Computed values

DFT (r2SCAN) gives FeGaRu2 in P4/mmm, No. 123 a maximum sphere-projected spin moment of 3.02 μB.
r2SCAN+rVV10 predicts that Ge3SbTe4Y8 in R-3m, No. 166 has a volume of 27.9 Å^3/atom.